- LaSiO3 (P21/c, monoclinic): r2SCAN total magnetic moment per atom 0.00 μB per atom